Computed values

## BaZnOS(010) on top of BaSnO3(100)
r2SCAN+rVV10 with HSE06 band edges results
E_v(BaZnOS) - E_v(BaSnO3): 0.519 eV
E_c(BaZnOS) - E_c(BaSnO3): 1.31 eV

## Pnma La2TiO5(100) on P4mm BaTiO3(100), fit 3
r2SCAN+rVV10 with HSE06 band edges results
E_v(La2TiO5) - E_v(BaTiO3): 0.383 eV
E_c(La2TiO5) - E_c(BaTiO3): 2.19 eV

## Li3P(10-10) on top of GeS(100), lattice match 2
r2SCAN+rVV10 with HSE06 band edges results
E_v(Li3P) - E_v(GeS): -0.0285 eV
E_c(Li3P) - E_c(GeS): -0.432 eV

## 4H SiC(11-20) on Cmc21 Ge2ON2(110)
r2SCAN+rVV10 with HSE06 band edges results
E_v(SiC) - E_v(Ge2ON2): 2.03 eV
E_c(SiC) - E_c(Ge2ON2): 0.710 eV

## SrN2O6(111) on top of SrIn2P2(0001)
r2SCAN+rVV10 with HSE06 band edges results
E_v(SrN2O6) - E_v(SrIn2P2): -4.92 eV
E_c(SrN2O6) - E_c(SrIn2P2): -0.146 eV

## Ta3N5(110) on top of InN(10-10)
r2SCAN+rVV10 with HSE06 band edges results
E_v(Ta3N5) - E_v(InN): 0.364 eV
E_c(Ta3N5) - E_c(InN): 1.91 eV

## R-3m Sb2Te3(0001) on C2221 Y3TaO7(110)
r2SCAN+rVV10 with HSE06 band edges results
E_v(Sb2Te3) - E_v(Y3TaO7): 2.92 eV
E_c(Sb2Te3) - E_c(Y3TaO7): -1.93 eV

## ZnGa2O4(111) on top of MoSe2(0001)
r2SCAN+rVV10 with HSE06 band edges results
E_v(ZnGa2O4) - E_v(MoSe2): -0.277 eV
E_c(ZnGa2O4) - E_c(MoSe2): 2.74 eV

## P63mc ZnO(10-10) on Fm-3m ScN(100)
r2SCAN+rVV10 with HSE06 band edges results
E_v(ZnO) - E_v(ScN): -1.60 eV
E_c(ZnO) - E_c(ScN): -0.00110 eV

## Ho2O2Se(01-11) on top of SrTiO3(100)
r2SCAN+rVV10 with HSE06 band edges results
remark: 4f levels left out
E_v(Ho2O2Se) - E_v(SrTiO3): 1.83 eV
E_c(Ho2O2Se) - E_c(SrTiO3): 1.45 eV

## CaB2O4(001) on top of BAs(110)
r2SCAN+rVV10 with HSE06 band edges results
E_v(CaB2O4) - E_v(BAs): -3.65 eV
E_c(CaB2O4) - E_c(BAs): 1.82 eV

## HfS2(0001) on top of hexagonal Si3N4(0001)
r2SCAN+rVV10 with HSE06 band edges results
E_v(HfS2) - E_v(Si3N4): -0.578 eV
E_c(HfS2) - E_c(Si3N4): -4.52 eV

## hexagonal CdS(10-10) on top of La2O2Te(101)
r2SCAN+rVV10 with HSE06 band edges results
E_v(CdS) - E_v(La2O2Te): -1.37 eV
E_c(CdS) - E_c(La2O2Te): -1.79 eV

## Nd2O3(0001) on top of MoSe2(0001)
r2SCAN+rVV10 with HSE06 band edges results
remark: 4f levels left out
E_v(Nd2O3) - E_v(MoSe2): -1.39 eV
E_c(Nd2O3) - E_c(MoSe2): 2.48 eV

## Fddd SrN6(001) on I-4 ZnGa2Te4(001), fit 2
r2SCAN+rVV10 with HSE06 band edges results
E_v(SrN6) - E_v(ZnGa2Te4): -2.20 eV
E_c(SrN6) - E_c(ZnGa2Te4): 1.17 eV

## WSe2(0001) on top of PbI2(0001) [4H polytype]
r2SCAN+rVV10 with HSE06 band edges results
E_v(WSe2) - E_v(PbI2): 1.18 eV
E_c(WSe2) - E_c(PbI2): 0.396 eV

## ZnSe(110) on top of MoO3(100)
r2SCAN+rVV10 with HSE06 band edges results
E_v(ZnSe) - E_v(MoO3): 2.63 eV
E_c(ZnSe) - E_c(MoO3): 1.76 eV

## ZnO(11-20) on top of Ag2SO4(001), lattice match 2
r2SCAN+rVV10 with HSE06 band edges results
E_v(ZnO) - E_v(Ag2SO4): -0.393 eV
E_c(ZnO) - E_c(Ag2SO4): -1.03 eV

## Sb2Te3(0001) on top of Sr2SnS4(100)
r2SCAN+rVV10 with HSE06 band edges results
E_v(Sb2Te3) - E_v(Sr2SnS4): 1.17 eV
E_c(Sb2Te3) - E_c(Sr2SnS4): -2.20 eV

## P63/mmc InSe(0001) on R-3m NaInSe2(10-11), fit 2
r2SCAN+rVV10 with HSE06 band edges results
E_v(InSe) - E_v(NaInSe2): -0.123 eV
E_c(InSe) - E_c(NaInSe2): -0.782 eV

## R-3m YOF(0001) on Fm-3m LiI(111)
r2SCAN+rVV10 with HSE06 band edges results
E_v(YOF) - E_v(LiI): -2.74 eV
E_c(YOF) - E_c(LiI): -1.04 eV

## SrMg2N2(10-11) on top of DyCl3(010)
r2SCAN+rVV10 with HSE06 band edges results
remark: 4f levels left out
E_v(SrMg2N2) - E_v(DyCl3): 3.92 eV
E_c(SrMg2N2) - E_c(DyCl3): 2.08 eV

## triclinic HfZrO4(110) [baddeleyite (110)] on top of Sc2Si2O7(110)
r2SCAN+rVV10 with HSE06 band edges results
E_v(HfZrO4) - E_v(Sc2Si2O7): 0.524 eV
E_c(HfZrO4) - E_c(Sc2Si2O7): -0.494 eV

## CuAlSe2(101) on top of Sr3As4(110)
r2SCAN+rVV10 with HSE06 band edges results
E_v(CuAlSe2) - E_v(Sr3As4): -0.785 eV
E_c(CuAlSe2) - E_c(Sr3As4): 0.394 eV

## PbS(100) on top of KCl(100)
r2SCAN+rVV10 with HSE06 band edges results
E_v(PbS) - E_v(KCl): 3.23 eV
E_c(PbS) - E_c(KCl): -2.93 eV

## ZnAl2O4(100) on top of ZnGa2O4(100), lattice match 2
r2SCAN+rVV10 with HSE06 band edges results
E_v(ZnAl2O4) - E_v(ZnGa2O4): 0.216 eV
E_c(ZnAl2O4) - E_c(ZnGa2O4): 1.84 eV

## BaZnOS(110) on top of RbIO3(11-20)
r2SCAN+rVV10 with HSE06 band edges results
E_v(BaZnOS) - E_v(RbIO3): 1.59 eV
E_c(BaZnOS) - E_c(RbIO3): 1.38 eV

## Ca3SnO(110) on top of cubic CdS(110)
r2SCAN+rVV10 with HSE06 band edges results
E_v(Ca3SnO) - E_v(CdS): 2.57 eV
E_c(Ca3SnO) - E_c(CdS): 0.698 eV

## BiO2(100) on top of WSe2(0001)
r2SCAN+rVV10 with HSE06 band edges results
E_v(BiO2) - E_v(WSe2): -1.10 eV
E_c(BiO2) - E_c(WSe2): -0.205 eV

## OsAl2(001) on top of CuInS2(110)
r2SCAN+rVV10 with HSE06 band edges results
E_v(OsAl2) - E_v(CuInS2): 0.570 eV
E_c(OsAl2) - E_c(CuInS2): 0.416 eV

## P42/mnm MgF2(110) on Fd-3m Ge(100), fit 2
r2SCAN+rVV10 with HSE06 band edges results
E_v(MgF2) - E_v(Ge): -6.56 eV
E_c(MgF2) - E_c(Ge): 2.41 eV

## ZnCl2(100) on top of GeSe(100)
r2SCAN+rVV10 with HSE06 band edges results
E_v(ZnCl2) - E_v(GeSe): -2.36 eV
E_c(ZnCl2) - E_c(GeSe): 1.88 eV